DFT results

According to transition-state theory on r²SCAN+rVV10 with PBEsol's prefactor, a single Ru adatom at a B step (with a triangular microfacet) of Pd(111) (remark: this method missed its lab check on barriers; the adatom is metastable, as it's lower once it enters or rearranges the surface; the slab's magnetism may be an artefact) has a Γ_edge per path for hops along the step foot at 25 °C of 560 s⁻¹, a Γ_edge per path for hops along the step foot at 100 °C of 48000 s⁻¹, a Γ_edge per path for hops along the step foot at 250 °C of 7.8e+06 s⁻¹ and a Γ_edge per path for hops along the step foot at 400 °C of 1.3e+08 s⁻¹.